The removal of one surface atom as InI(g) on initially bare InP(110), after adsorbing 12.2 I per nm² (1.47 nm² cell) was studied in RPBE//r2SCAN+rVV10 (remark: not checked against measurements; a lower structure may exist; a rebuilt layer, which a real surface needn't reach; an upper bound), where its removal energy (at the easiest site found, with any ligands taken from the surface) equals 0.06 eV.

An O atom (bonded to C, and to Zn of the surface; accepting an H bond from O) of intact adsorbed acetylacetone (enol) on bare zinc-blende ZnS(110) (coverage 0.82 per nm²) was studied in PBEsol ΔSCF on r2SCAN+rVV10 geometries (remark: its lab check passed, but had no case like this; less sure, as electrons probably drifted into a level that the hole pulls down), where its core-level O 1s binding energy (from the vacuum level of the adsorbate-free surface, calibrated to one measured line) equals 537.74 eV.

a shorted capacitor of polar (Pca21) Hf0.5Zr0.5O2 (111) between Pt(111) electrodes (6 cation planes thick, ordered alloy, fcc Pt strained to fit the film, abrupt single-domain model, polarization counted from cubic fluorite, with W in place of all the outermost cations and 1 O added for each outermost cation at its top interface, polarized away from the top interface) was studied in RPBE on r2SCAN+rVV10 geometries (remark: not checked against measurements; an electrode reconstructed; sensitive to spin; the film became distorted at an interface; an electrode reconstructed in the reference capacitor), where its shift of the top interface's electron barrier from the stoichiometric interface's equals -0.14 eV.

Hafnium at the silicon position complexed with carbon at the silicon position (HfSi–CSi) in beta-silicon nitride in P63/m (spin magnetic moments of 1 and 0 μB in charge states +1 and 0, respectively, metastable in charge state 0) was studied in HSE06 hybrid DFT (remark: such values missed their lab check), where its relaxation energy (charge +1, from the geometry of charge 0) equals 0.90 eV, its Huang Rhys factor (charge +1, from the geometry of charge 0) equals 20, its effective phonon energy (charge +1, along the +1/0 configuration coordinate) equals 38 meV, its relaxation energy (charge 0, from the geometry of charge +1) equals 1.01 eV, its Huang Rhys factor (charge 0, from the geometry of charge +1) equals 21 and its effective phonon energy (charge 0, along the +1/0 configuration coordinate) equals 40 meV.

the reaction MoO2Cl2* → MoO2Cl* + Cl* on Si-terminated Mo3Si(110) precovered with 11.8 O per nm² (1.35 nm² cell) was studied in r2SCAN+rVV10//rev-vdW-DF2 (remark: the same calculation in rev-vdW-DF2 missed its lab check on clean surfaces' barriers; the layer has a lower arrangement that the search missed; the surface itself rearranges; the layer rearranges into a higher form than its reference, and a lower one may exist), where its energy of the transition state less that on the clean surface, both relative to the gas equals 1.53 eV.

Within TASK on r2SCAN+rVV10 geometries, a shorted capacitor of tetragonal (P42/nmc) ZrO2 (100) between RuAl(110) electrodes (8 cation planes thick, clamped to the polar phase's lattice, pseudocubic indices, fourfold axis in the plane along the polar phase's long axis, CsCl-type RuAl strained to fit the film, abrupt single-domain model) (remark: not checked against measurements) is found to have an out-of-plane electric field in the film (magnitude) of 0.1 MV/cm.

Within HSE06-D3//r2SCAN+rVV10, ZrCl4 adsorbed on AlN(10-10), with one OH on each top Al and one H on each top N (coverage 1.08 per nm², intact) (remark: not checked against measurements; the surface is metastable, as it has a lower form) is found to have an adsorption energy (negative if bound) of -2.54 eV.

the protolytic elimination of HF from WOF4 + H2O2 to form WO(OOH)F3 in the gas phase was studied in transition-state theory with Eckart tunneling on ωB97M-V//ωB97X-D3(BJ) (remark: this method missed its lab check on rates), where its log10 of the rate constant in cm³ molecule⁻¹ s⁻¹ (100 °C, high-pressure limit) equals -18.2, its log10 of the rate constant in cm³ molecule⁻¹ s⁻¹ (200 °C, high-pressure limit) equals -17.3, its log10 of the rate constant in cm³ molecule⁻¹ s⁻¹ (300 °C, high-pressure limit) equals -16.7 and its log10 of the rate constant in cm³ molecule⁻¹ s⁻¹ (400 °C, high-pressure limit) equals -16.2.

a Si vacancy near the interface of SiO2 on Si0.75Ge0.25(001) strained to Si (0.9 Å into the Si0.75Ge0.25 from interface 1, at a site bonded to 2 O + 2 Si) was studied in HSE06 hybrid DFT (remark: one site in one model; the defect moves or rebonds away from this site), where its net spin moment (charge state 0) equals 0.00 μB and its shortest distance across the vacancy, O-Si (charge state 0) equals 1.63 Å.

Within r2SCAN on HSE06 geometries, gallium at the tin position complexed with fluorine at the oxygen position (GaSn–FO) in cassiterite (tin dioxide) (charge +1, spin 1/2, about Cs symmetry, nucleus: Sn with 6 O at 2.02 to 2.21 Å, 2.21 Å from the atom with the most spin) (remark: the isotropic part lacks core polarization) is found to have an isotropic ¹¹⁹Sn hyperfine coupling a of 121 MHz and an axial ¹¹⁹Sn hyperfine coupling b (A∥ = a + 2b) of 5.85 MHz.

Within a mean-field microkinetic model on RPBE//rev-vdW-DF2 (worse than guessing on published processes), thermal ALD of Ti5Si3 on Si/Ti-terminated Ti5Si3(0001) using Ti(CH3)Cl3, SiCl4 and H2 in sequence (doses: 10 Pa for 2 s then 100 Pa for 10 s then 100 Pa for 10 s, with 5 s purges) (remark: this model missed its lab check; growth from the precursor alone may be false; the model has no sink for the precursor's carbon, so any that stays limits growth; some by-products' volatility is assumed; saturation is unsure, as dense layers rebuild the surface; no growth of Ti5Si3; that may be false, as this functional puts deposition too far uphill) is found to have a net Si growth per cycle (100 °C) of 0.00 atoms/nm², a net Ti growth per cycle (100 °C) of 0.00 atoms/nm², a net Si growth per cycle (200 °C) of -0.0075 atoms/nm² and a net Ti growth per cycle (200 °C) of -0.013 atoms/nm².

A surface Pt atom (bonded to O and 9 Pt, and to C of the adsorbate; 0.8 Å below the adsorbate-free surface's top heavy atom) beside the adsorbed product of the step RuCp2 → Ru(C5H5)* + C5H5* on Pt(111)-(2×2) with 0.25 ML of O in fcc sites (coverage = 0.94/nm2) was studied in r2SCAN on r2SCAN+rVV10 geometries (remark: the program warned about the relaxation's electronic state; the product may have lower forms), where its Bader charge of Pt (ground state) equals 0.29 e and its Bader charge of Pt (with the core hole, counting its charge) equals 0.30 e.

Br-adsorbed W(110) (θ = 10.6 Br/nm², initially adsorbate-free surface) (surface area of 0.85 nm² per cell) was studied in r2SCAN+rVV10 (remark: from a provisional projection), where its mean Br-W ICOHP (added Br bonded to 3 W) equals -2.37 eV and its mean Br-W bond order ICOBI (added Br bonded to 3 W) equals 0.36.

An In atom (bonded to 6 O at 2.11 to 2.31 Å) (the higher in coupling of 2 such) in a-InZnO (In:Zn = 1:1) (pristine, quenched model 5) was studied in r2SCAN meta-GGA (remark: such values missed their lab check, which had only other elements; a learned potential made the glass), where its quadrupole coupling C_Q of ¹¹⁵In equals 199 MHz and its field-gradient asymmetry η equals 0.62.

An ordered monolayer of the thiol C18H38S (R-SH → RS* + ½ H2, R = octadecyl) on bare Re(0001) was studied in r2SCAN+rVV10 on rev-vdW-DF2 geometries (remark: not checked against measurements; a small difference, which magnifies errors), where its reaction energy per added molecule (on going from 3.81 to 4.36 per nm², negative if favourable) equals -4.1 eV and its reaction energy per added molecule (on going from 4.36 to 5.08 per nm², negative if favourable) equals -1.2 eV.

Within r2SCAN-D4/SMD//B3LYP-D4, HCl-induced splitting of Ti(OH)2F-OTi(OH)3 (TiO2 model cluster) at its Ti–O bond under aqueous conditions (3 additional explicit water molecules, 1 M preassociated etchant, incoming ligand binds to the metal first) (remark: this method missed its lab check; includes the metal's uptake of water; the metal may hold too few waters; forms with a further bridge, which can be much lower, were left out) is found to have a Gibbs energy of the reactant complex relative to the separated reactants (25 °C) of -37.7 kJ/mol, a Gibbs energy of the first transition state relative to the separated reactants (Ti-Cl forms, 25 °C) of 7.7 kJ/mol, a Gibbs energy of the intermediate relative to the separated reactants (with the bond whole and a new group other than water on the metal, 25 °C) of -19.9 kJ/mol, a Gibbs energy of the second transition state relative to the separated reactants (Ti-O breaks, 25 °C) of 8.2 kJ/mol and a Gibbs energy of the product complex relative to the separated reactants (25 °C) of -6.2 kJ/mol.

Within DFT (PBEsol), the band of the O-H stretch of OH bonded to Ga and In (one mode per cell) at the reacting site before the step O-H* + MoO2Cl2 → O-MoO2Cl* + HCl on amorphous InGaZnO4 with 6.9 OH/nm² (in-plane cell area of 1.2 nm²) (remark: such values missed their lab check in r2SCAN+rVV10; one small patch, and a learned potential made the glass) is found to have a harmonic wavenumber of 3670 cm-1.

Scandium at the hafnium position complexed with magnesium at the hafnium position (ScHf–MgHf) in monoclinic hafnium oxide in P21/c (ground-state configuration in each charge state) was studied in r2SCAN meta-GGA (remark: the pair may not be bound; not checked against measurements), where its lowest principal value of the elastic dipole (positive if it expands the crystal) (charge -3, Fermi level at the valence band top) equals -2.3 eV, its middle principal value of the elastic dipole (positive if it expands the crystal) (charge -3, Fermi level at the valence band top) equals 1.3 eV and its highest principal value of the elastic dipole (positive if it expands the crystal) (charge -3, Fermi level at the valence band top) equals 12.9 eV.

Within RPBE, Ga diffusion along the Σ5(310)[001] STGB in fcc Cu (remark: the same calculation in r2SCAN missed its lab check) is found to have a segregation energy from its most stable site in bulk Cu (negative if bound) of -0.17 eV.

Within r2SCAN+rVV10, the reaction O(surface) + F2(g) → 2 F(surface) + 1/2 O2(g) on (001) surface of monoclinic WO3, bare at first, after ligand exchange of 2.8 O per nm² at a ratio of 2 F per O (surface area of 1.08 nm² per cell) (remark: not checked against measurements) is found to have a mean reaction energy (from zero up to this coverage) of -4.10 eV.

Within rev-vdW-DF2//r2SCAN+rVV10, the reaction Zn(C2H5)2(g) → ZnC2H5* + C2H5* (dissociative adsorption; ZnC2H5 goes to the Sb atom and C2H5 to the In atom) at two bonded surface atoms (bare In and bare Sb) on clean InSb (110) facet (A = 1.80 nm² per surface cell) (remark: not checked against measurements) is found to have an adsorption energy before reaction (negative if bound) of -0.68 eV and a reaction energy (from the separated reactants to the product) of -0.81 eV.

Within r2SCAN+rVV10//rev-vdW-DF2, Si3H8* → SiH3SiH2* + SiH3* on silicon-terminated tetragonal MoSi2(112) with 2.4 preadsorbed (CH3)3CN/nm² (in-plane cell area 1.65 nm²) (remark: the same calculation in rev-vdW-DF2 missed its lab check on clean surfaces' barriers; the barrier may be too high, as the path starts above the reactants' lowest state; the layer rearranges into a higher form than its reference, and a lower one may exist; only an estimate, as no saddle converged; the clean surface's cell may differ in width) is found to have an energy of the transition state less that on the clean surface, both relative to the gas of 1.10 eV.

Within r2SCAN+rVV10, PH3 on F-terminated Si(111), all top-layer Si dangling bonds capped by F (not dissociated, surface concentration 0.87E14 cm-2) (remark: an idealized termination) is found to have a shortest nonbonded distance from adsorbate P to surface F of 2.81 Å and a largest change in P-H bond length on adsorption of -0.006 Å.

Within HSE06 hybrid DFT, nickel at the titanium position (NiTi) in anatase titanium dioxide in I41/amd (charge -2, spin 1, about D2d symmetry, nucleus: Ti with 6 O at 1.86 to 2.03 Å, 2.99 Å from the atom with the most spin, mean of 4 alike) (remark: not checked against measurements) is found to have a quadrupole coupling eQVzz/h of ⁴⁷Ti of -8.09 MHz and a field-gradient asymmetry η of 0.34.